With r2SCAN meta-GGA, we obtain for Ni<sub>2</sub>B in I4/mcm (external pressure of 8 GPa) (remark: without LO-TO splitting) a maximum zone-center phonon frequency (no LO-TO splitting) of 524 cm-1.